First-principles data

## SnAlGaMgAs4 in I-4, light: sun, lifetime: 1, gap: HSE06, bands: semilocal
a photovoltaic cell's simulation (drift-diffusion, with HSE06's gap and AMSET on r2SCAN's bands) results
cell efficiency in sunlight: 19.2 %
open-circuit voltage in sunlight: 0.86 V
short-circuit current per watt in sunlight: 278 mA/W
fill factor in sunlight: 80 %

## AgZn2InSe4 in Pmn21, light: sun, lifetime: 1, gap: HSE06, bands: semilocal
a photovoltaic cell's simulation (drift-diffusion, with HSE06's gap and AMSET on r2SCAN's bands) results
cell efficiency in sunlight: 18.4 %
open-circuit voltage in sunlight: 0.89 V
short-circuit current per watt in sunlight: 261 mA/W
fill factor in sunlight: 79 %